CaHg3STe3 in Amm2 by WC → computed energy gap 0.0 eV
L10 NiFe, under an applied pressure of 2 GPa by DFT (PBEsol) → volume change -0.918 %
Ru8Pt in I4/mmm by DFT-LDA (remark: doubtful: it includes the strain energy of another functional's geometry) → formation energy 0.1 eV/atom
Au6TiY2 in P6/mmm by HSE06 hybrid DFT → magnetization M 0.2 μB per atom
Pd3Co in I4/mmm by DFT (PBEsol) → orbital moment of the most magnetic element 0.121 Bohr magnetons
HgZn3Ca3 in Imm2 by WC → formation energy -0.3 eV/atom
Hf2TiS6 in P-31m by HSE06 hybrid DFT → computed minimum direct energy gap 2.038 eV
cyclododecasulfur (S), (001) in-plane biaxial strain of +3% by HSE06+D3(BJ) → computed energy gap 3.3 eV [experiment: unstrained S (native sulfur, Fddd): band gap = 2.6 eV (approximate)]
U2Ir2In in P4/mbm by DFT (PBEsol) → magnetization M 0.2 μB per atom
BaGe5 in P6/mmm by HSE06 hybrid DFT (remark: without LO-TO splitting) → highest Γ-point phonon frequency 202 cm⁻¹
ZnSc2YN in P4/mmm by HSE06 hybrid DFT → stiffness matrix element C33 221.6 GPa, stiffness matrix element C44 77.32 GPa, isotropic Poisson ratio (VRH) 0.199, longitudinal wave speed cL in a polycrystal 6.686 km s⁻¹, isotropic aggregate VS 4.099 km s⁻¹, Debye temperature from elastic constants 508.9 K
SrHOBr in P6_3mc by DFT (PBEsol) → formation energy -2.1 eV/atom
Zn2SSe in Cm by PBEsol+D3(BJ) (remark: doubtful: it includes the strain energy of another functional's geometry) → relative energy E_rel (reference: Pm ordering) 2.045 meV atom⁻¹
Pd9MnNb2 in P4/mmm by r2SCAN meta-GGA → stiffness matrix element C13 148.8 GPa, stiffness matrix element C33 268.4 GPa, stiffness matrix element C44 105.7 GPa, maximum local spin moment 4.427 Bohr magnetons, isotropic Poisson ratio (VRH) 0.304, longitudinal wave speed cL in a polycrystal 5.306 km s⁻¹
ordered CdSiSb1.5P0.5 in C2 by HSE06 hybrid DFT → computed energy gap 1.1 eV
VNb4TaC3 in Cm by SevenNet-0 (machine-learned potential) (remark: without LO-TO splitting) → highest Γ-point phonon frequency 619 cm⁻¹